Q: What does Boltzmann equation in PET-MAD, on a structure that the potential relaxed and DFT didn't, with K's mass set to 137.3 give for K2TaSbO6 (space group Fm-3m) (temperature: 300, grain: 20, mass of: K, mass: 137.3)?
A: The share of the lattice thermal conductivity that is tunnelling between modes at 300 K by the Boltzmann equation in a learned potential, with one element's mass changed is 3 %, the share of the heat-carrying phonons' scattering that is by four-phonon collisions at 300 K by the Boltzmann equation in a learned potential, with one element's mass changed is 7 %, the free path beyond which half of the heat is carried at 300 K by the Boltzmann equation in a learned potential, with one element's mass changed is 37.1 nm and the mean lattice thermal conductivity in grains of 20 nm at 300 K by the Boltzmann equation in a learned potential, with one element's mass changed is 6.72 W/(m K).

Task: estimate the Boltzmann equation in PET-MAD, on a structure that the potential relaxed and DFT didn't, with Be's mass set to 40 result for Li2BeSiO4 (space group I-42m) (temperature: 300, mass of: Be, mass: 40.0).
Answer: share of the lattice thermal conductivity that is tunnelling between modes at 300 K by the Boltzmann equation in a learned potential, with one element's mass changed 1 %, share of the heat-carrying phonons' scattering that is by four-phonon collisions at 300 K by the Boltzmann equation in a learned potential, with one element's mass changed 4 % and free path beyond which half of the heat is carried at 300 K by the Boltzmann equation in a learned potential, with one element's mass changed 52.6 nm